Simulation summary

Compound, System, Functional, Remark, Result
180-degree domain wall lying in (010) in ferroelectric Pca21 ZrO2, "locally Pbca wall with reversed tetragonal pattern and polar layers in register, biaxial strain -2% across the polar axis", PBEsol, not checked against measurements, wall energy -51.2 mJ/m²; barrier for the whole wall to move one step (with oxygen crossing the cation plane) 159.8 mJ/m²; change in polarization across the wall (with oxygen crossing the cation plane) 129.4 μC/cm²
180-degree domain wall lying in (010) in ferroelectric Pca21 HfO2, "with the tetragonal pattern reversed and the polar layers in register, which is locally Pbca, strained across the polar axis by +3% along a and 0% along b", HSE06 on r2SCAN+rVV10 geometries, not checked against measurements, wall energy 43.1 mJ/m²; barrier for the whole wall to move one step (with oxygen crossing the cation plane) 282.5 mJ/m²
180° wall between polar domains on the (11-20) plane of wurtzite Al0.500Sc0.250Y0.250N, "armchair IDB, one random alloy configuration, 240 sites", LDA on r2SCAN+rVV10 geometries, not checked against measurements, "wall energy 163 mJ/m²; mean barrier for the wall to move one step, held flat 116 mJ/m²"
180° wall between polar domains on the (10-10) plane of wurtzite Al0.750Yb0.250N, "zigzag inversion domain boundary (IDB*), single random configuration of 216 sites", HSE06 on r2SCAN+rVV10 geometries, not checked against measurements, "wall energy 127 mJ/m²; mean barrier for the wall to move one step, held flat 408 mJ/m²"
the 180° domain wall on (11-20) in wurtzite InN, "the armchair inversion boundary, at +4% biaxial strain across the polar axis", PBEsol, not checked against measurements; one structure has almost no gap, wall energy 180.9 mJ/m²; barrier for the whole wall to move one step 122.1 mJ/m²
180° wall between polar domains on the (21-30) plane of wurtzite MgTe, "IDB* structure, kink-kink separation 2.5 cells, kink-mediated wall motion using the existing kinks, ε_biax = -3% (⊥ polar axis)", PBEsol, not checked against measurements, wall energy 94.9 mJ/m²; barrier for the whole wall to move one step 66.1 mJ/m²; change in polarization across the wall 95.7 μC/cm²
180° wall between polar domains on the (21-30) plane of wurtzite Ga0.870Sc0.130N, "IDB* model, kink interval 2½ cells, step mechanism: kink motion, random configurations: 1, sites: 216", LDA on r2SCAN+rVV10 geometries, not checked against measurements, wall energy 309 mJ/m²
180° wall between polar domains on the (21-30) plane of wurtzite SiC, "IDB* structure, kink-kink separation 2.5 cells, kink-mediated wall motion using the existing kinks, ε_biax = -4% (⊥ polar axis)", r2SCAN, not checked against measurements, wall energy 624.5 mJ/m²; barrier for the whole wall to move one step 479.5 mJ/m²; change in polarization across the wall 419.4 μC/cm²